Simulation summary

Ca6N3H2Br [P-3m1] | r2SCAN | hole eff. mass (ab plane): 4.9 m0
Rb<sub>2</sub>Ba<sub>6</sub>Sb<sub>5</sub>HO [I4/mcm] | r2SCAN+rVV10 | hole eff. mass (ab plane): 0.45 m0 | c-axis hole effective mass: 26 m0
KC2N2I [C2/m] | r2SCAN+rVV10 | m<sub>h</sub>* (∥ b): 0.81 m0 | effective mass of holes at 3° to the a-axis: 2.9 m0 | effective hole mass along a direction tilted 3° from the normal to the a–b plane: 36 m0
MgMnV<sub>2</sub>O<sub>6</sub> [Cm] | r2SCAN+U | m<sub>h</sub>* (∥ b): 10 m0 | valence-band hole effective mass at an angle of 3° to c: 15 m0